methylated amorphous SiO2 (a model of SiOCH), with 2.8 Si-CH3 and 1.4 OH per nm², reaction O-H* + Ru(tmm)(CO)3 → O-Ru(CO)3(tmm·H)* (Ru(tmm)(CO)3 = tricarbonyl(trimethylenemethane)ruthenium) at a full inhibitor layer of octylphosphonic acid (bound by OctPO3H2 + OH* → PC8H18O3* + H2O; 0.7 per nm²), 1.45 nm² cell, gas at 10 Pa by transition-state theory on HSE06-D3(BJ)//r2SCAN+rVV10 (remark: not checked against measurements; one patch of a glass that a learned potential made; the slab may have a lower form; with estimated vibrations) => decadic logarithm of the rate coefficient in s⁻¹ for reaction out of the adsorbed state at 250 °C -12.8